## As1 Ba1 Sb1 (P2$_1$/m), (010) facet, t$_{film}$ = 4.3 Å
r²SCAN results
DOS within ~0.2 eV of E$_F$: 1.125 states/eV per atom

## C1 P1 Ru2 Sc1 (Cmcm)
r²SCAN results
mass density: 6.988 g/cm^3
average nearest-neighbor distance: 2.081 Å
lattice parameter a: 3.588 Å
lattice constant b: 11.23 Å
lattice parameter c: 6.841 Å
⟨d$_{NN}$⟩ for Ru: 1.847 Å